DFT results

| compound | case | method | remark | In–As separation at the saddle point (shortest of 3 bonds broken in the reaction) [Å] | In–As separation at the saddle point (longest of 3 bonds broken in the reaction) [Å] | ν_imag of the transition state (lower bound) [cm-1] |
|---|---|---|---|---|---|---|
| In₀.₅Ga₀.₅As (110) surface, no adsorbates | etch step (*As)2(*AsBr)InBr → the surface without it + InBr(g) (InBr leaving; once the site has reacted with 1 Br2), simulation cell with a 1.46 nm² cross-section parallel to the surface | r²SCAN+rVV10 | it's only for a move to another site; the alloy is an ordered stand-in; the saddle may be that of another motion | 2.99 | 5.50 | 68 |